Calculated properties

- LiTeBr₄ in Cccm, #66: r2SCAN+rVV10 magnetic moment 0.00 μB per atom
- AgIn4AlSe8 in P2: r2SCAN+rVV10 magnetic moment 0.00 μB per atom
- Ca-Ag-Bi compound CaAg₂Bi₂ in P4/nmm, #129: r2SCAN+rVV10 magnetic moment 0.00 μB per atom
- Rb₃SbS₃ in P2₁3, #198: r2SCAN meta-GGA magnetic moment 0.00 μB per atom
- cesium silver gold telluride (CsAg₂AuTe₂) in C2/m, #12: r2SCAN+rVV10 magnetic moment 0.00 μB per atom
- AgBiF4 in I41/amd: r2SCAN+rVV10 magnetic moment 0.00 μB per atom
- FeB-type HfB: r2SCAN meta-GGA magnetic moment 0.00 μB per atom
- LiH5C3O4 in P21/c: r2SCAN+rVV10 magnetic moment 0.00 μB per atom
- Co2PdTe6 in P-31m: r2SCAN+rVV10 magnetic moment 0.00 μB per atom
- MnB₁₂S₁₁O₅₄ in P1, #1: r2SCAN+rVV10 (remark: the magnetic order is undecided) magnetic moment 0.01 μB per atom
- Zr-Mo-Al compound ZrMoAl₆ in P4/mmm, #123: r2SCAN meta-GGA magnetic moment 0.00 μB per atom
- Co-Cu-Sn compound Co₂CuSn in I4/mmm, #139: r2SCAN meta-GGA magnetic moment 0.00 μB per atom
- strontium platinum silicide (SrPt₄Si₄) in I422, #97: r2SCAN meta-GGA magnetic moment 0.00 μB per atom
- nickel hafnium antimonide (Ni₂HfSb) in P6₃/mmc, #194: r2SCAN+rVV10 magnetic moment 0.00 μB per atom
- Fe-Co-Ni compound FeCo₄Ni₄ in I4/mmm, #139: r2SCAN meta-GGA magnetic moment 1.43 μB per atom
- MnIn₇As₈S₃₂ in I4̄, #82: r2SCAN+rVV10 (remark: the magnetic order is undecided) magnetic moment 0.08 μB per atom
- Heusler Ni₂TiGa in Fm3̄m, #225: DFT (PBEsol) magnetic moment 0.00 μB per atom
- neodymium gallium telluride (Nd₂GaTe) in Cmcm, #63: r2SCAN meta-GGA (remark: 4f moments left out; the magnetic order is undecided) magnetic moment 0.09 μB per atom
- ZnInSiAs₃ in Cm, #8: r2SCAN+rVV10 magnetic moment 0.00 μB per atom
- TiGe15Te8Se8 in P1: r2SCAN meta-GGA (remark: the magnetic order is undecided) magnetic moment 0.06 μB per atom
- CePt2Au3 in Imm2: r2SCAN meta-GGA (remark: the magnetic order is undecided) magnetic moment 0.00 μB per atom
- Si₂₃CSe₄₈ in C2, #5: rev-vdW-DF2 magnetic moment 0.00 μB per atom
- scandium carbide (Sc₃C) in R3̄m, #166: r2SCAN+rVV10 magnetic moment 0.00 μB per atom
- potassium magnesium telluride (K₂MgTe₂) in Ibam, #72: r2SCAN meta-GGA magnetic moment 0.00 μB per atom
- KLiMgTe2 in P3m1: r2SCAN meta-GGA magnetic moment 0.00 μB per atom
- Mg₂SiO₄ in Cmc2₁, #36: r2SCAN meta-GGA magnetic moment 0.00 μB per atom
- C4S6 in P21/c: r2SCAN+rVV10 magnetic moment 0.00 μB per atom
- calcium palladium phosphide (CaPd₄P₂) in P4₂/mnm, #136: r2SCAN meta-GGA magnetic moment 0.00 μB per atom
- hexagonal Bi₂Ge₂Te₅ in P3̄m1, #164: rev-vdW-DF2 magnetic moment 0.00 μB per atom
- Hf₂CP in P6₃/mmc, #194: r2SCAN meta-GGA magnetic moment 0.00 μB per atom
- P2Te3 in R-3m: r2SCAN+D4 magnetic moment 0.00 μB per atom
- Y₃Cu₄ScW₈O₃₂ in C2, #5: HSE06 hybrid DFT magnetic moment 0.00 μB per atom